B2 KF by DFT (r2SCAN) -> nearest-neighbour K–F distance 2.75 Å
V5Ga4 (space group P63/mcm) by DFT (r2SCAN) -> nearest-neighbour V–Ga distance 2.51 Å, nearest-neighbour V–V distance 2.58 Å
Ba4AuGa (space group C2/c) by DFT (r2SCAN) -> nearest-neighbour Ba–Au distance 3.29 Å, nearest-neighbour Ba–Ga distance 3.50 Å
NiPdZn5 (space group P4/mmm) by DFT (r2SCAN) -> nearest-neighbour Ni–Zn distance 2.43 Å, nearest-neighbour Zn–Zn distance 2.54 Å, nearest-neighbour Pd–Zn distance 2.63 Å
monoclinic Rb$_{6}$Au$_{5}$Cl (space group C2/m) by DFT (r2SCAN) -> nearest-neighbour Rb–Cl distance 3.34 Å, nearest-neighbour Rb–Au distance 3.44 Å
cubic GdPtSb (space group F$\bar{4}$3m) by DFT (r2SCAN) -> nearest-neighbour Gd–Pt distance 2.87 Å, nearest-neighbour Pt–Sb distance 2.87 Å
orthorhombic Fe$_{3}$Co$_{5}$ (space group Cmmm) by DFT (r2SCAN) -> nearest-neighbour Fe–Co distance 2.44 Å, nearest-neighbour Co–Co distance 2.45 Å
GeP2 (space group Pa-3) by DFT (r2SCAN) -> nearest-neighbour P–P distance 2.12 Å, nearest-neighbour Ge–P distance 2.52 Å
rhombohedral Rb4La3CeSe8 (space group R-3m) by r2SCAN+rVV10 -> nearest-neighbour Ce–Se distance 3.01 Å, nearest-neighbour La–Se distance 3.03 Å, nearest-neighbour Rb–Se distance 3.45 Å
La4Co2Sn5 (space group C2/m) by DFT (r2SCAN) -> nearest-neighbour Co–Sn distance 2.61 Å, nearest-neighbour La–Co distance 3.22 Å, nearest-neighbour La–Sn distance 3.23 Å
hexagonal Ti$_{4}$ZnAlC$_{2}$ (space group P$\bar{6}$m2) by DFT (r2SCAN) -> nearest-neighbour Ti–C distance 2.10 Å, nearest-neighbour Ti–Zn distance 2.86 Å, nearest-neighbour Ti–Al distance 2.88 Å
Cu2HgSnTe2S2 (space group Fmm2) by r2SCAN+rVV10 -> nearest-neighbour Cu–S distance 2.32 Å, nearest-neighbour Sn–S distance 2.48 Å, nearest-neighbour Cu–Te distance 2.56 Å, nearest-neighbour Hg–S distance 2.63 Å
BaGa (space group Pnma) by DFT (r2SCAN) -> nearest-neighbour Ga–Ga distance 2.55 Å, nearest-neighbour Ba–Ga distance 3.38 Å
Sc2Ir5GeB2 (space group P4/mbm) by DFT (r2SCAN) -> nearest-neighbour Ir–B distance 2.22 Å, nearest-neighbour Ir–Ge distance 2.62 Å, nearest-neighbour Sc–B distance 2.62 Å
orthorhombic HfNb$_{3}$ (space group Immm) by DFT (r2SCAN) -> nearest-neighbour Nb–Nb distance 2.76 Å, nearest-neighbour Hf–Nb distance 2.95 Å
Y3Mg2Ir2PdZn (space group Amm2) by DFT (r2SCAN) -> nearest-neighbour Pd–Zn distance 2.65 Å, nearest-neighbour Mg–Pd distance 2.69 Å, nearest-neighbour Ir–Zn distance 2.78 Å, nearest-neighbour Y–Ir distance 2.93 Å
orthorhombic La$_{2}$Pt$_{3}$Al$_{5}$ (space group Ibam) by DFT (r2SCAN) -> nearest-neighbour Pt–Al distance 2.53 Å, nearest-neighbour La–Pt distance 3.19 Å
tetragonal ZrTaMnRu (space group P4mm) by DFT (r2SCAN) -> nearest-neighbour Ta–Mn distance 2.65 Å, nearest-neighbour Ta–Ru distance 2.73 Å, nearest-neighbour Zr–Mn distance 2.76 Å
monoclinic Y$_{2}$SnCl$_{8}$ (space group C2/m) by r2SCAN+rVV10 -> nearest-neighbour Y–Cl distance 2.66 Å, nearest-neighbour Sn–Cl distance 2.79 Å
tetragonal Ni$_{5}$GaSb (space group P4/mmm) by DFT (r2SCAN) -> nearest-neighbour Ni–Ga distance 2.47 Å, nearest-neighbour Ni–Ni distance 2.47 Å, nearest-neighbour Ni–Sb distance 2.53 Å
C3H5LiO2 (space group P21/c) by r2SCAN+rVV10 -> nearest-neighbour H–C distance 1.09 Å, nearest-neighbour C–O distance 1.26 Å, nearest-neighbour Li–O distance 1.90 Å
Cs2PdC2 (space group P-3m1) by DFT (r2SCAN) -> nearest-neighbour C–C distance 1.26 Å, nearest-neighbour Pd–C distance 2.01 Å, nearest-neighbour Cs–C distance 3.32 Å
hexagonal Ti$_{2}$CTe (space group P6$_{3}$/mmc) by DFT (r2SCAN) -> nearest-neighbour Ti–C distance 2.20 Å, nearest-neighbour Ti–Te distance 2.82 Å
Sm6IrO12 (space group R-3) by DFT (r2SCAN) -> nearest-neighbour Ir–O distance 1.95 Å, nearest-neighbour Sm–O distance 2.26 Å